First-principles data

Calculations on Cu6SnSr2 (space group C2/m, no. 12) with PET-OMat-S (machine-learned potential) yield a Voigt–Reuss–Hill shear modulus of 23.60 GPa, a Young's modulus (Voigt–Reuss–Hill average) of 62.56 GPa, a Hill-averaged Poisson ratio of 0.325, a vL (polycrystal) of 3.733 km/s, a speed of sound (shear waves, polycrystal) of 1.900 km/s and an elastic Debye temperature θD of 237.3 K. With DFT-PBEsol, we obtain for BCaRu2Si2 (space group P4/mmm, no. 123) an average volume per atom of 14.7 Å³/atom. With DFT-r2SCAN, we obtain for Al3Co5 (space group P3m1, no. 156) (on the lattice of Cu5Al3) a compression modulus of 112 GPa. With PET-MAD-S 1.6 (machine-learned potential), we obtain for In3AlGa2P3Sb3 (space group P31m) a single-crystal elastic constant C44 of 24.51 GPa, a Hill-averaged Poisson ratio of 0.275, a Vickers hardness predicted by an empirical model of 4.516 GPa, a vL (polycrystal) of 4.427 km/s, a speed of sound (shear waves, polycrystal) of 2.467 km/s and an elastic Debye temperature θD of 271.6 K. With WC, we obtain for C15 Pt2Pu a density of states within about 0.2 eV of the Fermi energy of 2.666 states/eV per atom, a spin polarisation in the vicinity of the Fermi level of 85.41 % and a highest spin magnetic moment among all atomic sites of 4.893 Bohr magnetons. With DFT-r2SCAN, we obtain for BCuSSe (space group Cc, no. 9) (at 8 GPa) an average volume per atom of 14.5 Å³/atom. With DFT-r2SCAN, we obtain for VFeNi4 (space group Cmmm) (remark: doubtful) a vL (polycrystal) of 6.146 km/s, a speed of sound (shear waves, polycrystal) of 3.255 km/s and an elastic Debye temperature θD of 487.1 K. With MACE-MPA-0 (machine-learned potential), we obtain for Cs2I4O2U (space group C2/m, no. 12) an enthalpy of formation of -1.98 eV per atom. With DFT-HSE06, we obtain for Cd5S2Se2Te (space group P1, no. 1) a conduction-band effective mass of 0.29 m₀. With DFT (LDA), we obtain for Br6C4 (space group R-3m, no. 166) (at 4.5 GPa) an average volume per atom of 19.9 Å³/atom. With DFT-HSE06, we obtain for BaPbRuGe2 (space group I4mm) an average volume per atom of 23.6 Å³/atom. With DFT-r2SCAN, we obtain for CoFeMnNi (space group R3m, no. 160) a density of states within about 0.2 eV of the Fermi energy of 0.832 states/eV per atom, a mean Fermi speed of 2.897 10⁵ m/s, a spin polarisation in the vicinity of the Fermi level of -51.56 % and a highest spin magnetic moment among all atomic sites of 2.944 Bohr magnetons. Calculations on AlBiS (space group Pnma) with DFT-PBEsol yield a R at 589 nm of 34.27 %, a n at 589 nm of 3.497, a k (589 nm) of 1.028, a n at 193 nm of 1.355 and a k (193 nm) of 2.020. Calculations on Cu4Zn5 (space group I4/mmm, no. 139) with DFT-PBEsol yield an average volume per atom of 12.5 Å³/atom. With r2SCAN+D3(BJ), we obtain for AuCs2Sb (space group Cmcm, no. 63) a conduction-band effective mass of 0.48 m₀. With DFT (LDA), we obtain for FeGaIn (space group Pmmm, no. 47) (on the lattice of FeGaAl) a magnetic moment per atom of 0.00 μB per atom. With MACE-MPA-0 (machine-learned potential), we obtain for Mg3P4Zn3 (space group P-43m, no. 215) an average volume per atom of 19.9 Å³/atom. Calculations on CSi2Sn7 (space group R3m, no. 160) with DFT-PBEsol yield an average volume per atom of 28.1 Å³/atom. With rev-vdW-DF2, we obtain for Ge4Se3Te (space group Pm) (+1.6% uniaxial strain along [010]) an average volume per atom of 24.8 Å³/atom. With DFT-PBEsol, we obtain for GeIn4S10Si (space group P1, no. 1) an average volume per atom of 27.0 Å³/atom. Calculations on CuLaOS (space group P4/nmm, no. 129) with DFT-r2SCAN yield an orientationally averaged effective hole mass (harmonic average) of 0.879 m₀. Calculations on Ti7In (space group Cmmm) (at 3 GPa) with DFT (LDA) yield a density of states within about 0.2 eV of the Fermi energy of 1.375 states/eV per atom. With HISS, we obtain for Hg9Li (space group Pmmm, no. 47) a density of states within about 0.2 eV of the Fermi energy of 0.241 states/eV per atom. Calculations on Nb11W (space group Immm, no. 71) (at 20 GPa) with r2SCAN+SOC yield a calculated energy band gap of 0.00 eV.